DFT results

DFT-r2SCAN gives the (001) surface of TiSiGe (space group P2/c) (4.2 Å film) a surface energy σ of 1.71 J m-2.
DFT-HSE06 gives the In3 Ir2 Mg3 Rh1 (101̄0) surface (space group #189) (13.2 Å film) a computed energy gap of 0.00 eV.
MACE-MPA-0 (machine-learned potential) predicts that neutral Vac_Mg (6-fold site) in ordered Mg₁.₅Zn₀.₅SnO₄ (space group #44) (28-atom cell, from the pure elements) has a defect formation enthalpy ΔHf of 7.83 eV.
SevenNet-l3i5 (machine-learned potential) predicts that Al1 Ga1 Mg1 O4 (space group #74) has a Voigt–Reuss–Hill shear modulus of 81.45 GPa, a VRH Young's modulus of 210.9 GPa, a ΔE_mix vs. Fd3̄m MgAl₂O₄ and Fd3̄m MgGa₂O₄ of 9.145 meV/atom, a VRH Poisson's ratio of 0.294, an aggregate compressional wave velocity VP of 8.089 km s⁻¹ and a shear sound speed (polycrystalline) of 4.366 km s⁻¹.
PET-OMat-S (machine-learned potential) predicts that neutral Zr_Sr in N2 Sr1 Zr1 (space group #166) (52-atom cell, from the pure elements) has a defect formation enthalpy ΔHf of -1.63 eV.
DFT-PBEsol predicts that the ordered Cd₀.₂₅Zn₀.₇₅S (112̄0) surface (space group #160) (3.9 Å film) has a surface energy σ of 0.37 J m-2.
DFT-HSE06 predicts that neutral Ta_Nb (site 4 of 5) in Nb14 Rh1 Ta1 (space group #123) (32-atom cell, from the pure elements) (remark: doubtful: it includes the strain energy of another functional's geometry) has a defect formation enthalpy ΔHf of 0.10 eV.
DFT-r2SCAN gives neutral Alᵢ in Al3 Ir2 (space group #164) (45-atom cell) a density of states N(E) averaged over approximately EF ± 0.4 eV of 0.446 states/eV per atom.
DFT-PBEsol predicts that Ca1 Mg5 Se6 (space group #12) has a bulk modulus of 62 GPa.
DFT-HSE06 gives a (11-20) film of Ta3TiC4 (about 8 Å thick ({110} on the underlying cubic axes), with V for the outermost Ta) a computed energy gap of 0.00 eV.
DFT-PBEsol predicts that a neutral Pd-on-Au antisite in PdAuSnBi (space group P3m1) (36-atom cell) has a density of states N(E) averaged over approximately EF ± 0.4 eV of 0.464 states/eV per atom.
DD-r2SCANH predicts that Hg_Ag in Ag2 F6 Mn1 (space group #12) (1 in 6) has a computed ε(lowest unoccupied) − ε(highest occupied) of 2.348 eV, a net spin magnetic moment per cell of 10 μ_B and a maximum local spin moment of 3.467 μ_B.
DFT-PBEsol gives the Ga1 La2 Ni2 (100) surface (space group #127) (10.8 Å film) an electron work function of 2.65 eV.
DFT-PBEsol predicts that Mn substituting for Ir in Ca5Ir3O12 (space group P-62m) (1 in 6) (remark: doubtful: the cells may be in different spin or electronic states, so their differences needn't come from the stated change) has a ΔE_sub of -2.69 eV.
DFT-r2SCAN gives Mg1 Y2 (space group #63) a formation energy per atom of -0.09 eV/atom.
DFT-PBEsol predicts that Co3 Si1 U2 (space group #194) has a density of states N(E) averaged over approximately EF ± 0.4 eV of 1.571 states/eV per atom, a degree of spin polarisation around EF of 3.10 % and a maximum local spin moment of 0.111 μ_B.